* WMoC2 [Pmm2], +0.8% uniaxial strain along [010]: PBEsol computed band gap 0.00 eV; vs lab value: unstrained WMoC2 (hexagonal, P-6m2): band gap = 0 eV (a metal, no gap)
* HfTi2W3N6 [P3m1], -1% biaxial strain in the (0001) plane: r2SCAN volume 10.1 Å³ per atom